* Ba2SrTi3O9 [No. 38], -2.4% biaxial strain in the (001) plane: PBEsol distance from strontium to the furthest atom in its first coordination sphere 2.971 angstrom, out-of-plane strain normal to (001) 1.584 %
* Ti2CN [Pmm2], +1.6% uniaxial strain along [010]: PBEsol average DOS within approximately ±0.2 eV of the Fermi level 0.751 states/eV per atom, average v_F 2.271 10⁵ m/s, E_strain 3.219 meV/atom, tension-positive uniaxial stress 6.200 GPa
* Ga6P5As [P3m1]: HSE06@PBE calculated min. direct gap 2.094 eV
* In4P3As [Amm2]: LDA calculated min. direct gap 0.262 eV